polar Pca2₁ phase of ZrO2 with 3.12 cat.% Ge and 3.12 cat.% Sn, stress-free, one quasi-random Zr30GeSnO64 cell / r²SCAN+rVV10 / effective coordination number around Ge: 5.5 / mean Ge bond length: 1.922 Å / effective coordination number around Zr: 6.6 / mean Zr bond length: 2.141 Å / effective coordination number around Sn: 6.2 / mean Sn bond length: 2.099 Å